{"compound": "V5W4Cr(110) surface", "space_group": "P4/mmm, no. 123", "system": "8.5 Å slab", "method": "DFT (r2SCAN)", "workfunction [eV]": 4.9}
{"compound": "polonium(10-10) surface", "space_group": "R-3m, no. 166", "system": "9.6 Å slab", "method": "hybrid DFT (HSE06)", "remark": "doubtful", "workfunction [eV]": 4.6}
{"compound": "Sc2AsSe", "system": "(11-20) film, approx. thickness: 10 Å, orientation: {110} (parent cubic basis)", "method": "DFT (r2SCAN)", "workfunction [eV]": 3.3}
{"compound": "fcc elemental silver(311) surface", "system": "12.2 Å slab", "method": "hybrid DFT (HSE06)", "workfunction [eV]": 4.1, "observed": "Ag (fcc, Fm-3m): work function 4.31 eV (thermionic)"}
{"compound": "Ti2NbIn", "space_group": "Cmcm", "system": "(001) surface, 7.1 Å film", "method": "AM05", "workfunction [eV]": 3.9}
{"compound": "Au5Cu(10-10) surface", "space_group": "P-62m, no. 189", "system": "4.2 Å slab", "method": "DFT (PBEsol)", "remark": "doubtful", "workfunction [eV]": 5.4}
{"compound": "Si2GeSn(100) surface", "space_group": "P2/m, no. 10", "system": "film thickness: 13.3 Å, termination: H", "method": "DFT (PBEsol)", "workfunction [eV]": 4.1}
{"compound": "bismuth(III) telluride", "system": "Cl substitutional on Te (site 2 of 3) in a sheet, on 1 of 18 sublattice sites", "method": "DFT (PBEsol)", "remark": "doubtful", "workfunction [eV]": 4.1}
{"compound": "CaZnGa3(100) surface", "space_group": "I-4m2, no. 119", "system": "8.3 Å slab", "method": "r2SCAN+D4", "workfunction [eV]": 4.0}
{"compound": "CBiO3", "system": "neutral C vacancy in a sheet, 40-atom simulation cell", "method": "DFT (r2SCAN)", "remark": "doubtful", "workfunction [eV]": 5.1}
{"compound": "BaMg", "system": "(101) film, about 12 Å thick, with Sr for the outermost Ba", "method": "hybrid DFT (HSE06)", "workfunction [eV]": 2.7}
{"compound": "Au6AgIn2(100) surface", "space_group": "P42/mnm, no. 136", "system": "13.3 Å slab", "method": "vdW-DF-cx", "workfunction [eV]": 4.4}
{"compound": "Ir3Zn(11-20) surface", "space_group": "P-6m2, no. 187", "system": "5.4 Å slab", "method": "DFT (r2SCAN)", "workfunction [eV]": 4.8}
{"compound": "Co5Cu2(100) surface", "space_group": "Immm, no. 71", "system": "6.2 Å slab", "method": "BEEF-vdW", "workfunction [eV]": 4.6}
{"compound": "Ag6Cu", "space_group": "R-3", "system": "(11-20) surface, 11.2 Å film", "method": "DFT (LDA)", "workfunction [eV]": 4.4}
{"compound": "MoNi2(001) surface", "space_group": "I4/mmm, no. 139", "system": "10.7 Å slab", "method": "DFT (r2SCAN)", "workfunction [eV]": 4.2}